We ran r2SCAN+rVV10 on cleavage on the (10-10) plane of HfS2 (P-3m1) (1T polytype, cut between atomic planes 1.05 Å apart, with S outermost on both sides) (remark: on a k-mesh that may miss the band edges) and found that its theoretical Eg (rigid opening δ = 1.05 Å) is 1.35 eV, its theoretical Eg (rigid opening δ = 1.4 Å) is 1.35 eV, its theoretical Eg (rigid opening δ = 1.9 Å) is 1.33 eV, its theoretical Eg (rigid opening δ = 2.6 Å) is 1.34 eV and its theoretical Eg (rigid opening δ = 3.6 Å) is 1.36 eV.
We ran GGA-PBEsol on a (111) superlattice of perovskite SrZrO3 and BaZrO3 (2 and 2 cation planes in turn, stress-free, space group P-1, pseudocubic axes a ≤ b ≤ c, single domain at 0 K and fixed strain) (remark: not checked against measurements; its symmetry isn't settled) and found that its average static permittivity ⟨εs⟩ is 48.7, its static dielectric constant perpendicular to the layers is 67.3, its total (electronic + ionic) dielectric constant along a is 46.3, its static dielectric constant along b is 50.6 and its c-axis static κ is 49.2.
When the reaction TiCpCl3* → TiCpCl2* + Cl* on Al-terminated Al3Ti(110) precovered with 5.0 C2H5 per nm² (cell cross-section 1.4 nm^2) is calculated with harmonic transition-state theory on RPBE//rev-vdW-DF2 (remark: the program warned about an electronic state; the layer rearranges into a higher form than its reference, and a lower one may exist; may be too fast, as any rise to the separated fragments isn't counted; the reactant is unbound in this method, so this means little), the lg(k_fwd/s⁻¹) at 200 °C is -0.8, the lg(k_fwd/s⁻¹) at 300 °C is 1.6 and the lg(k_fwd/s⁻¹) at 400 °C is 3.3.
When a Ti dopant on a B site in B1 N1 (F-43m) (charge 0, spin 1/2, about D2d symmetry, nucleus: Ti with 4 N at 1.85 Å, part of the defect and with the most spin) is calculated with DD-PBE0 on HSE06 geometries (remark: transition-metal guests' couplings missed their lab check; much of the isotropic part may be the PAW potential's error; the orbital term is left out, and may be large), the isotropic HFCC of titanium-47 is 32.5 MHz.